DFT results

formula, case, method, remark, result
non-crystalline SiO2 with 4.1 surface OH per nm², "reaction O-H* + O-V(NMe2)3* → (O)2V(NMe2)2* + HNMe2 (later ligand exchange; following O-H* + V(NMe2)4 → O-V(NMe2)3* + HNMe2; the grafted V is bonded to one O of the surface), 1.45 nm² slab cell", rev-vdW-DF2//r2SCAN+rVV10, r2SCAN+rVV10 missed its lab check on barriers; a higher saddle may lie on the way; one patch of a glass that a learned potential made, energy barrier 0.52 eV; reverse activation energy from the adsorbed products 0.48 eV; overall energy barrier including desorption (largest rise from any state to a later one) 0.67 eV
Cl-terminated Ge(001)-(2×1) except at the reaction site, "reaction Si3H8(g) → Si2H5* + SiH3* (dissociative adsorption) at the two atoms of one dimer (bare Ge and bare Ge), 2.56 nm² slab cell", rev-vdW-DF2//r2SCAN+rVV10, r2SCAN+rVV10 missed its lab check on barriers; one fragment hasn't reached its own site, activation energy from the adsorbed state 0.50 eV; energetic span of the reaction path (largest rise from any state to a later one) 0.50 eV